crystal; case; theory; remark; result
gaseous PH(NMe2); name: (dimethylamido)hydridophosphorus; binary-encounter-Bethe (BEB) theory on G0W0 levels//ωB97X-D3(BJ); this method missed its lab check; peak electron-impact TICS 12.8 Å²
gaseous GaCl2(OH2); name: aquadichlorogallium; binary-encounter-Bethe (BEB) theory on G0W0 levels//ωB97X-D3(BJ); this method missed its lab check; peak electron-impact TICS 12.4 Å²
gaseous BHBr; name: bromohydridoboron; binary-encounter-Bethe (BEB) theory on Hartree-Fock orbitals with an ωB97M-V threshold; this method missed its lab check; peak electron-impact TICS 6.41 Å²
gaseous Mg(NEt2)(OH); name: (diethylamido)(hydroxo)magnesium; binary-encounter-Bethe (BEB) theory on G0W0 levels//ωB97X-D3(BJ); this method missed its lab check; peak electron-impact TICS 19.5 Å²
gaseous HfCpH3; name: (cyclopentadienyl)trihydridohafnium; binary-encounter-Bethe (BEB) theory on G0W0 levels//ωB97X-D3(BJ); not checked against measurements; "peak electron-impact TICS 17.8 Å²; peak position of the electron-impact ionization cross section 68 eV"
gaseous MnF4; name: manganese tetrafluoride; binary-encounter-Bethe (BEB) theory on G0W0 levels//ωB97X-D3(BJ); not checked against measurements; "peak electron-impact TICS 7.93 Å²; peak position of the electron-impact ionization cross section 122 eV"